Simulation summary

We ran PET-OMat-S (machine-learned potential) on TiTaRuCu (space group P4mm) and found that its wavenumber of the lowest-lying optical phonon at the Brillouin zone centre (negative if imaginary) is 117.1 1/cm.
We ran PBEsol on orthorhombic NbTaSb2 (space group Imm2, orthorhombic) and found that its wavenumber of the lowest-lying optical phonon at the Brillouin zone centre (negative if imaginary) is 103.8 1/cm.
We ran MACE-MPA-0 (machine-learned potential) on In3AlO6 (space group Cm) and found that its wavenumber of the lowest-lying optical phonon at the Brillouin zone centre (negative if imaginary) is 55.91 1/cm.
We ran PBE+D3 on trigonal Zn3SeTe2 (space group P3m1, trigonal) and found that its wavenumber of the lowest-lying optical phonon at the Brillouin zone centre (negative if imaginary) is 59.92 1/cm.
We ran PET-OMat-S (machine-learned potential) on rhombohedral NbAlMg2S6 (space group R3, rhombohedral) and found that its wavenumber of the lowest-lying optical phonon at the Brillouin zone centre (negative if imaginary) is 101.9 1/cm.
We ran rev-vdW-DF2 on ScNbN2Cl2 (space group P-6m2) and found that its wavenumber of the lowest-lying optical phonon at the Brillouin zone centre (negative if imaginary) is 60.02 1/cm.
When orthorhombic ZnHgSSe (space group Pmm2, orthorhombic) is calculated with LDA, the wavenumber of the lowest-lying optical phonon at the Brillouin zone centre (negative if imaginary) is 34.93 1/cm.
When tetragonal NbHfBa2O6 (space group P4/mmm, tetragonal) is calculated with r2SCAN, the wavenumber of the lowest-lying optical phonon at the Brillouin zone centre (negative if imaginary) is 90.59 1/cm.
We ran SevenNet-0 (machine-learned potential) on monoclinic NiCoRu (space group Cm, monoclinic) and found that its wavenumber of the lowest-lying optical phonon at the Brillouin zone centre (negative if imaginary) is 85.95 1/cm.
When cubic Pb3Mg (space group Pm-3m, cubic) (on the lattice of MgIn3) is calculated with PBEsol, the wavenumber of the lowest-lying optical phonon at the Brillouin zone centre (negative if imaginary) is 56.40 1/cm.
When tetragonal Zr2Li4SiGeO10 (space group P-4m2, tetragonal) is calculated with rigid-ion Morse (force field), the wavenumber of the lowest-lying optical phonon at the Brillouin zone centre (negative if imaginary) is -96.77 1/cm.
We ran PET-OMAD-S (machine-learned potential) on rhombohedral Zn3Cd3HgSe7 (space group R3m, rhombohedral) and found that its wavenumber of the lowest-lying optical phonon at the Brillouin zone centre (negative if imaginary) is 18.87 1/cm.
When CdZnV2O7 (space group C2) is calculated with PET-OMat-S (machine-learned potential), the wavenumber of the lowest-lying optical phonon at the Brillouin zone centre (negative if imaginary) is 42.30 1/cm.
When orthorhombic Ta2O5 (space group Cmmm, orthorhombic) is calculated with PBEsol, the wavenumber of the lowest-lying optical phonon at the Brillouin zone centre (negative if imaginary) is 21.43 1/cm.
We ran r2SCAN on 2H-CuScO2 (space group P63/mmc, hexagonal) (-2.4% biaxial strain in the (10-10) plane) and found that its wavenumber of the lowest-lying optical phonon at the Brillouin zone centre (negative if imaginary) is 32.34 1/cm.
When trigonal Ni2Ru2SiGe (space group P3m1, trigonal) is calculated with PET-OMat-S (machine-learned potential), the wavenumber of the lowest-lying optical phonon at the Brillouin zone centre (negative if imaginary) is 137.3 1/cm.